At the HSE06 level, a F_O-F_O pair in m-ZrO2 (charge +1, spin 1/2, on the O site with 3 Zr at a mean 2.09 Å and the O site with 3 Zr at a mean 2.09 Å, about C1 symmetry, nucleus: Zr with 7 O at 2.05 to 2.25 Å, 3.34 Å from the atom with the most spin) (remark: not checked against measurements) shows a ⁹¹Zr nuclear quadrupole coupling constant (NQCC) of -28.9 MHz and a quadrupole asymmetry parameter of 0.62.

At the DD-PBE0 on HSE06 geometries level, a Ti_Hf-Y_Hf pair in HfZrO4 [Pc] (polar orthorhombic phase, Hf and Zr in alternate (001) planes, charge 0, spin 1/2, about C1 symmetry, nucleus: Zr with 7 O at 2.03 to 2.29 Å, 2.27 Å from the atom with the most spin) (remark: not checked against measurements; a lower, rearranged state exists) shows a ⁹¹Zr nuclear quadrupole coupling constant (NQCC) of -35.3 MHz.

According to DD-PBE0 on HSE06 geometries, a B_Al-Zr_Al pair in w-AlN (charge -1, spin 1, about Cs symmetry, nucleus: Zr with 5 N at 2.13 to 2.60 Å, part of the defect and with the most spin) (remark: not checked against measurements; sensitive to the k-mesh) has a ⁹¹Zr nuclear quadrupole coupling constant (NQCC) of 23.7 MHz.

At the PBEsol on HSE06 geometries level, a F_O-N_O pair in zircon-type ZrSiO4 (charge +1, spin 1/2, about Cs symmetry, nucleus: Zr with 6 O at 2.05 to 2.25 Å, 1 N at 2.30 Å and 1 F at 2.34 Å, 2.3 Å from the atom with the most spin) shows a ⁹¹Zr nuclear quadrupole coupling constant (NQCC) of -44.4 MHz and a spin-up minus spin-down electron count in the atom's Voronoi cell of -0.013 electrons.

At the DD-PBE0 on HSE06 geometries level, an Y_La-Zr_La pair in hexagonal La2O3 (charge 0, spin 1/2, about Cs symmetry, nucleus: Zr with 5 O at 2.06 to 2.13 Å, part of the defect and with the most spin) (remark: this charge is never the stable one; the sign means little, as η is near 1) shows a ⁹¹Zr nuclear quadrupole coupling constant (NQCC) of -49.2 MHz.